Computed values

compound; symmetry; case; functional; avg. NN distance r_NN [Å]; distance between the top and bottom atomic planes of the slab [Å]; minimum atomic pair distance r_min [Å]
Co5Ni; #189; (10-10) surface plane, 7.4 Å thick layer; DFT-r2SCAN; 2.380; 6.018; 2.375